Computed values

regular C-C bond with added S near the interface of SiO$_2$ on the polar faces of 4H-SiC (model 4), at a depth of 1.1 Å in 4H-SiC, measured from interface 1 between its Si face (0001) and SiO$_2$ / HISS (remark: one site in one model; one charge is only metastable; the same calculation in HSE06 missed its lab check) / transition level above valence band of 4H-SiC (-1/-2) 4.04 eV